{"compound": "ruthenium metal", "space_group": "Fm-3m", "system": "in shear on (001) along [100], other stresses relaxed", "method": "PBEsol", "shear component of the Cauchy stress at an imposed shear strain of 1.4% [GPa]": 3.69, "shear component of the Cauchy stress at an imposed shear strain of 3.5% [GPa]": 9.24}
{"compound": "cadmium(II) selenide", "space_group": "P63mc", "system": "wurtzite structure, in shear on (0001) along [1-100], other stresses relaxed", "method": "PBEsol", "shear component of the Cauchy stress at an imposed shear strain of 21% [GPa]": 2.07, "shear component of the Cauchy stress at an imposed shear strain of 24.5% [GPa]": 2.13, "shear component of the Cauchy stress at an imposed shear strain of 28% [GPa]": 2.09, "shear component of the Cauchy stress at an imposed shear strain of 31.5% [GPa]": 1.94}
{"compound": "scandium mononitride", "space_group": "Fm-3m", "system": "in shear on (111) along [11-2], other stresses relaxed", "method": "r2SCAN", "remark": "past the first instability in r2SCAN", "shear component of the Cauchy stress at an imposed shear strain of 10.5% [GPa]": 17.1, "shear component of the Cauchy stress at an imposed shear strain of 14% [GPa]": 22.4, "shear component of the Cauchy stress at an imposed shear strain of 17.5% [GPa]": 27.1, "shear component of the Cauchy stress at an imposed shear strain of 21% [GPa]": 31.3, "shear component of the Cauchy stress at an imposed shear strain of 24.5% [GPa]": 34.7, "shear component of the Cauchy stress at an imposed shear strain of 28% [GPa]": 37.7}
{"compound": "hafnium dioxide", "space_group": "Pca21", "system": "polar orthorhombic structure, axes b < c < a, in shear on (001) along [010], other stresses relaxed", "method": "r2SCAN", "shear component of the Cauchy stress at an imposed shear strain of 1.4% [GPa]": 1.40, "shear component of the Cauchy stress at an imposed shear strain of 3.5% [GPa]": 3.47, "shear component of the Cauchy stress at an imposed shear strain of 7% [GPa]": 6.75, "shear component of the Cauchy stress at an imposed shear strain of 8.8% [GPa]": 8.23, "shear component of the Cauchy stress at an imposed shear strain of 10.5% [GPa]": 9.42, "shear component of the Cauchy stress at an imposed shear strain of 10.9% [GPa]": 9.55}
{"compound": "NaCl", "space_group": "Fm-3m", "system": "in shear on (001) along [110], other stresses relaxed", "method": "RPBE", "shear component of the Cauchy stress at an imposed shear strain of 21% [GPa]": 2.04, "shear component of the Cauchy stress at an imposed shear strain of 24.5% [GPa]": 2.17, "shear component of the Cauchy stress at an imposed shear strain of 28% [GPa]": 2.18, "shear component of the Cauchy stress at an imposed shear strain of 29.8% [GPa]": 2.15, "shear component of the Cauchy stress at an imposed shear strain of 31.5% [GPa]": 2.08}